A (10-11)-oriented surface of Al6Ca6Ga6Hf6La6O48SbSc [R-3] was studied in r²SCAN (remark: perhaps lowered by a distortion), where its surface energy per unit area equals 1.5 J m-2.

A (111)-oriented surface of LaO [Fm-3m] was studied in GGA-PBEsol, where its surface energy per unit area equals 1.3 J m-2.